HSE predicts that a (0001) slab of TaRh3 [R-3m] (17.7 Å slab) (remark: doubtful: it includes the strain energy of another functional's geometry) has a surface energy of 2.6 J/m2.

r²SCAN gives a (0001) slab of C40 TaGe2 (4.5 Å slab) a surface energy of 1.7 J/m2.

HSE gives a (100) slab of LaPtGa2Al [Imm2] (12.8 Å slab) (remark: doubtful: it includes the strain energy of another functional's geometry) a surface energy of 1.4 J/m2.

GGA-PBEsol gives a (100) slab of Tb2Ni2Sn [P4/mbm] (7.2 Å slab) a surface energy of 1.5 J/m2.

SevenNet-0 (machine-learned potential) gives a (100) slab of Pd5Ag7 [C2/m] (12.9 Å slab) a surface energy of 1.2 J/m2.

HSE predicts that the (110) surface of CsFe2Se3 [Cmcm] (14.8 Å film) (remark: doubtful: it includes the strain energy of another functional's geometry) has a surface energy of 0.0 J/m2.

HSE predicts that a (11-20) slab of Zr2GaN [R3m] (4.8 Å slab) (remark: doubtful: it includes the strain energy of another functional's geometry) has a surface energy of 1.9 J/m2.

EAM (force field) predicts that a (100) slab of Zr8Au [I4/mmm] (14.3 Å slab) has a surface energy of 1.5 J/m2.

HSE gives the (001) surface of ZrCuSi [Pnma] (3.6 Å film) (remark: doubtful: it includes the strain energy of another functional's geometry) a surface energy of 2.1 J/m2.

PET-OMat-S (machine-learned potential) gives a (11-20) slab of Ta7Mo [R-3m] (11.5 Å slab) a surface energy of 2.3 J/m2.

PET-MAD-S 1.6 (machine-learned potential) gives a (100) slab of CaLa4Te5 [I4/mmm] (9.0 Å slab) a surface energy of 0.8 J/m2.

HSE predicts that a (010) slab of K2Ti2O5 [C2/m] (5.7 Å slab) has a surface energy of 0.6 J/m2.

rev-vdW-DF2 gives the (11-20) surface of LaPtPdIn [R3m] (6.9 Å film) (remark: doubtful: it includes the strain energy of another functional's geometry) a surface energy of 1.2 J/m2.

GGA-PBEsol predicts that a (100) slab of BaEu2NiO5 [Immm] (3.8 Å slab) has a surface energy of 0.9 J/m2.

r²SCAN predicts that a (001) slab of Cu4ZrS4 [I-42m] (5.3 Å slab) has a surface energy of 0.4 J/m2.

rMS-RPBEl predicts that the (100) surface of Zn2Cr3O8 [C2/m] (9.5 Å film) (remark: doubtful: it includes the strain energy of another functional's geometry) has a surface energy of 0.3 J/m2.

r2SCAN+D4 gives the (100) surface of CsNaTe [P4/nmm] (10.5 Å film) (remark: doubtful: it includes the strain energy of another functional's geometry) a surface energy of 0.3 J/m2.

HSE gives a (11-20) slab of SrPdF6 [R-3m] (10.9 Å slab) a surface energy of 0.2 J/m2.

LDA gives a (11-20) slab of CaScB4 [P6/mmm] (4.8 Å slab) (remark: doubtful: it includes the strain energy of another functional's geometry) a surface energy of 2.6 J/m2.

WC gives a (0001) slab of IrCu2 [P-3m1] (6.3 Å slab) (remark: doubtful: it includes the strain energy of another functional's geometry) a surface energy of 2.0 J/m2.

PET-OMAD-S (machine-learned potential) gives a (11-20) slab of Ba3SnN [P63/mmc] (15.1 Å slab) a surface energy of 0.3 J/m2.

HSE gives a (110) slab of Ru4CuAl5 [P4/m] (9.3 Å slab) (remark: doubtful: it includes the strain energy of another functional's geometry) a surface energy of 3.3 J/m2.

HSEsol gives a (100) slab of Zr2Pt2Ga [C2/c] (8.8 Å slab) (remark: doubtful: it includes the strain energy of another functional's geometry) a surface energy of 2.2 J/m2.

GGA-PBEsol gives a (110) slab of Sc3RuPt2 [P4/mmm] (4.6 Å slab) a surface energy of 1.6 J/m2.

PET-OMat-S (machine-learned potential) gives a (110) slab of ScHf4Rh5 [P4/mmm] (9.2 Å slab) a surface energy of 1.4 J/m2.

r²SCAN predicts that a (10-11) slab of NiSn [P6/mmm] (5.2 Å slab) has a surface energy of 1.0 J/m2.

MACE-MPA-0 (machine-learned potential) predicts that a (0001) slab of Lu2O3 [R-3c] (7.4 Å slab) has a surface energy of 1.5 J/m2.

HSE gives the (110) surface of MnFe2Ni2 [P4/mmm] (5.2 Å film) (remark: doubtful: it includes the strain energy of another functional's geometry) a surface energy of 1.7 J/m2.

GGA-PBEsol predicts that the (100) surface of Au3Ge2 [P-1] (19.5 Å film) has a surface energy of 0.7 J/m2.

r²SCAN gives a (11-20) slab of MgScS2 [R-3m] (9.0 Å slab) a surface energy of 1.1 J/m2.

WC gives a (0001) slab of Ta4Mo3 [R-3m] (19.6 Å slab) (remark: doubtful: it includes the strain energy of another functional's geometry) a surface energy of 3.0 J/m2.

r²SCAN predicts that the (001) surface of TaNb2Si6 [C222] (13.1 Å film) has a surface energy of 2.4 J/m2.